{"compound": "α-cristobalite SiO2(101) with 4.9 NH2 per 100 Å²", "system": "etch step (*O)3Si(NH2) + HF(g) + HF(g) → (*O)3SiF + HF(g) + NH3(g) (HF replacing NH2, with a second HF as the proton's relay), computational cell spanning 1.63 nm² in the surface plane", "method": "r²SCAN+rVV10", "remark": "this method missed its lab check on barriers; the surface is metastable, as it has a lower form", "E(TS) − E(adsorbed reactants) [eV]": 0.60, "ΔE_TS vs. isolated reactants [eV]": -0.93, "ΔE‡_rev (adsorbed products → TS) [eV]": 0.67, "overall barrier height (greatest energy of any state above any preceding one, desorption steps included) [eV]": 0.89}
{"compound": "Ge(111), with one H on each top Ge atom", "system": "etch step (*Ge)SiH2F + HF(g) → *GeH + SiH2F2(g) (HF breaking the last Si-Ge back bond), 1.25 nm² cell", "method": "HSE06-D3(BJ)//r²SCAN+rVV10 with a CCSD(T) cluster correction", "remark": "r2SCAN+rVV10 missed its lab check on barriers", "E(TS) − E(adsorbed reactants) [eV]": 1.71, "ΔE_TS vs. isolated reactants [eV]": 1.44, "ΔE‡_rev (adsorbed products → TS) [eV]": 2.73}
{"compound": "clean Si(001)-(2×1) apart from the reaction site", "system": "reaction SnCl3* → SnCl2* + Cl* (decomposition of an adsorbed fragment; the group's Cl moves to a surface Si atom that is three or more bonds from its site, and its Sn atom bonds to a surface Si atom that is three or more bonds from its site) at the two atoms of one dimer (Si-SnCl3 and Si-Cl), cell cross-section 2.36 nm² parallel to the surface", "method": "HSE06-D3(BJ)//r²SCAN+rVV10", "remark": "r2SCAN+rVV10 missed its lab check on barriers; a higher saddle may lie on the way; may be too high, as neighbouring dimers tilt alike at a saddle; the saddle covers only a later part of the step; the surface rearranged as it relaxed", "activation barrier from the start of the path [eV]": 0.11, "E_a,overall (largest energy increase from any state to a later one) [eV]": 0.20}